Computed values

hexagonal Al3Si2Ti3Zn (#189), on the lattice of Sc3ZnAl3Si2 | mTASK | magnetic moment per atom: 0.52 μB per atom
tetragonal BaLi2P2 (#139) | r²SCAN | m_e*: 0.41 m_e